Simulation summary

Task: estimate the r2SCAN-D4/SMD//B3LYP-D4 result for the aqueous cleavage of the Si-Ge bond of SiH2(GeH3)-GeH3 (a cluster model of SiGe) by F⁻ with NH4⁺ (3 further explicit waters, etchant at 1 mol/L, its parts already together, direct path with no adduct) (remark: this method missed its lab check; the change with temperature is unreliable; rough, as its top isn't a saddle; a lower path may exist; ωB97M-V's barriers for Ge and SiGe are far above those from measured etch rates).
Answer: log₁₀(k_TST/s⁻¹) per bond (80 °C, [preassociated etchant] = 1 M) -3.5

Task: estimate the ωB97M-V/C-PCM//B3LYP-D4 result for the reaction of the OH⁻ anion with GeF3–SiH3 (model compound for SiGe) that cleaves the Ge–Si linkage in water (3 added explicit waters, c(etchant) = 1 mol/L, along the associative path) (remark: this method missed its lab check; the change with temperature is unreliable; ωB97M-V's barriers for Ge and SiGe are far above those from measured etch rates).
Answer: log10 k (Eyring, per bond, k in s⁻¹, 80 °C, 1 M etchant) -9.2

Q: What does LC-ωPBE-D3(BJ)/SMD//B3LYP-D4 give for F⁻-mediated hydrolysis of the Si–O linkage in the SiO2 model compound Si(OH)F2-OSiH3 under aqueous conditions (3 added explicit waters, c(etchant) = 1 mol/L, along the associative path) (remark: this method missed its lab check; the change with temperature is unreliable)?
A: The log10 k (Eyring, per bond, k in s⁻¹, 80 °C, 1 M etchant) is 4.2.

Task: estimate the ωB97M-V/C-PCM//B3LYP-D4 result for the hydrolytic cleavage of the Si-Si bond of Si(SiH3)(OH)2-SiH3 in liquid water (cluster model for Si) (in neat water with 3 additional explicit waters, direct route without adduct formation) (remark: this method missed its lab check; the change with temperature is unreliable).
Answer: log10 of the Eyring rate constant per bond (s⁻¹) in pure water at 80 °C -2.4 and log10 of the Eyring rate constant per bond (s⁻¹) in pure water at 160 °C -1.2

Q: What does ωB97M-V/C-PCM//B3LYP-D4 give for the aqueous reaction SiH3-OH + HF2⁻ (Si–O bond scission) (3 added explicit waters, c(etchant) = 1 mol/L, along the associative path) (remark: this method missed its lab check; the change with temperature is unreliable)?
A: The log10 k (Eyring, per bond, k in s⁻¹, 80 °C, 1 M etchant) is 2.9.

Q: What does PBE0-D3(BJ)/SMD//B3LYP-D4 give for Ga–N hydrolysis (cluster: Ga(OH)2(H2O)-NH2, model for: GaN, reagent and solvent: water) (model with 3 extra explicit waters, bond hydrolysis in pure water) (remark: this method missed its lab check; the change with temperature is unreliable; the metal has fewer neighbors than in many solids, so may react far more easily than its film; the metal may hold too few waters; ωB97M-V's barriers on metals are below measured ones)?
A: The log10 of the Eyring rate constant per bond (s⁻¹) in pure water at 80 °C is 4.7 and the log10 of the Eyring rate constant per bond (s⁻¹) in pure water at 160 °C is 4.7.

Q: What does PBE0-D3(BJ)/SMD//B3LYP-D4 give for Si–N hydrolysis (cluster: Si(NH2)3-N(CH3)SiH3, model for: SiCN, reagent and solvent: water) (+3 explicit H2O, pure H2O, associative) (remark: this method missed its lab check; the change with temperature is unreliable; probably overstates the barrier, as another protonated group would leave first; ωB97M-V's Si-N barriers are far below those from measured etch rates)?
A: The log10 of the Eyring rate constant per bond (s⁻¹) in pure water at 80 °C is -1.2 and the log10 of the Eyring rate constant per bond (s⁻¹) in pure water at 160 °C is 0.7.

Q: What does r2SCAN-D4/SMD//B3LYP-D4 give for the aqueous cleavage of the Si-N bond of Si(NH2)2F-NHSiH3 (a cluster model of silicon nitride) by HO2⁻ (keeping its O-O bond) (3 added explicit waters, c(etchant) = 1 mol/L, along the associative path) (remark: this method missed its lab check; the change with temperature is unreliable; probably overstates the barrier, as another protonated group would leave first; ωB97M-V's Si-N barriers are far below those from measured etch rates)?
A: The log10 k (Eyring, per bond, k in s⁻¹, 80 °C, 1 M etchant) is 5.6.

Q: What does ωB97M-V/C-PCM//B3LYP-D4 give for the reaction of the NH2O⁻ anion with GeH2(SiH3)–SiH3 (model compound for SiGe) that cleaves the Ge–Si linkage in water (direct mechanism with no adduct intermediate, 3 additional explicit waters, etchant concentration 1 mol/L) (remark: this method missed its lab check; the change with temperature is unreliable; ωB97M-V's barriers for Ge and SiGe are far above those from measured etch rates)?
A: The log10 k (Eyring, per bond, k in s⁻¹, 80 °C, 1 M etchant) is -5.8.

Q: What does PBE0-D3(BJ)/SMD//B3LYP-D4 give for aq. HO2⁻ oxidation of SiH2(OH)-Ge(GeH3)3 (Si-Ge bond, cluster model for SiGe) (3 extra explicit H2O, [etchant] = 1 M, multistep oxidation pathway) (remark: this method missed its lab check; the change with temperature is unreliable; ωB97M-V's barriers for Ge and SiGe are far above those from measured etch rates)?
A: The log10 k (Eyring, per bond, k in s⁻¹, 80 °C, 1 M etchant) is 7.6.

Task: estimate the DLPNO-CCSD(T)/CBS//B3LYP-D4 plus ωB97M-V/SMD solvation result for H3O⁺-mediated B–N bond hydrolysis in B(OH)2–NHSiH3 (SiBN cluster model) in aqueous solution (3 added explicit waters, c(etchant) = 1 mol/L, along the associative path) (remark: this method missed its lab check; the change with temperature is unreliable).
Answer: log10 k (Eyring, per bond, k in s⁻¹, 80 °C, 1 M etchant) 4.0 and log10 k (Eyring, per bond, k in s⁻¹, 160 °C, 1 M etchant) 4.0

Task: estimate the r2SCAN-D4/SMD//B3LYP-D4 result for the cleavage of the Si–N bond of the silicon nitride cluster model Si(NH2)(OH)2-NHSiH3 by H3PO4 in aqueous solution (3 added explicit waters, c(etchant) = 1 mol/L, along the associative path) (remark: this method missed its lab check; the change with temperature is unreliable; probably overstates the barrier, as another protonated group would leave first; ωB97M-V's Si-N barriers are far below those from measured etch rates).
Answer: log10 k (Eyring, per bond, k in s⁻¹, 80 °C, 1 M etchant) 9.1 and log10 k (Eyring, per bond, k in s⁻¹, 160 °C, 1 M etchant) 9.1